First-principles data

Within r2SCAN+rVV10 with HSE06 band edges, SiC(111)A (F4̄3m)/BP(111)B (F4̄3m), coincidence cell 4 (remark: not checked against measurements) is found to have an E_v(SiC) - E_v(BP) of -1.20 eV and an E_c(SiC) - E_c(BP) of -0.93 eV.
the CdSe(0001̄)–Ru interface was studied in r2SCAN, where its interfacial energy γ equals 1.48 J/m2.
LaZn(100) (Pm3̄m) on top of TaN(101̄1) (P6̄2m) was studied in r2SCAN+rVV10, where its work of separation (WoS) equals 2.75 J/m2, its smallest cross-interface atomic separation equals 2.56 Å and its contact potential difference equals 0.14 eV.
Within r2SCAN+rVV10 with HSE06 band edges, RhSi(110) (P2₁3)/TmOI(001) (P4/nmm) (remark: this method failed a lab check: a barrier's change between two metals on one substrate; 4f levels left out) is found to have an n-type SBH of 2.21 eV and a p-type SBH of 1.80 eV.
In(101) on C(001) (diamond structure) was studied in r2SCAN+rVV10, where its separation between the metal and substrate slabs equals 2.05 Å.
Within r2SCAN, interfacial Cl interstitial, NiGe(101) on Ge(111) (1.79×10¹⁴ atoms/cm²) (remark: another sort of site lies lower; the Fermi level reaches a band edge; a lone dopant may differ; an idealized interface; this method failed its lab check) is found to have a Schottky barrier height for electrons, φ_Bn of 0.36 eV and a p-type Schottky barrier height of 0.00 eV.
CuPd(110) on BaF₂(111) (fluorite type) was studied in r2SCAN+rVV10 with HSE06 band edges, where its n-type SBH equals 3.74 eV.
Within r2SCAN+rVV10 with HSE06 band edges, AlAs(110) (F4̄3m)/CdGeAs₂(100) (I4̄2d) is found to have an E_v(AlAs) - E_v(CdGeAs₂) of -0.45 eV and an E_c(AlAs) - E_c(CdGeAs₂) of 1.07 eV.